Simulation summary

At the ωB97X-D3(BJ) level, gaseous HfCp(OH)3⁻ (doublet, anion of: (cyclopentadienyl)trihydroxohafnium) (remark: the ion is at best metastable) shows a min ∠O-Hf-O of 80 ° and a widest angle at hafnium between two Hf–O bonds of 146 °.